{"compound": "Mg₄HgCd₄S₉", "space_group": "P3m1", "method": "r2SCAN", "formation enthalpy [eV per atom]": -1.11}
{"compound": "YTaPt₂Sn₂", "space_group": "I4̄2d", "method": "r2SCAN", "formation enthalpy [eV per atom]": -0.92}